{"compound": "Σ3 (111)[1-10] symmetric tilt CSL boundary in CsCl-type RhAl with Al substituted by Si", "system": "substituting on the most open Al site, one solute atom per 0.61 nm²", "method": "DFT-r2SCAN", "remark": "not checked against measurements", "ΔE_seg from a substitutional site in bulk RhAl (negative = attractive) [eV]": -0.67}